{"compound": "tetragonal indium(II) oxide", "space_group": "I4/mmm", "method": "DFT (r2SCAN)", "volume [Å³/atom]": 18.3}